Crystal	Symmetry	System	Functional	Remark	Defect formation energy at mid-gap [eV]	Stable charge state q at midgap E_F [e]
alpha-quartz SiO2	P3221	Fe on Si's site, with the pure elements as reservoirs	rev-vdW-DF2 with HSE06 band edges	not checked against measurements	5.64	-1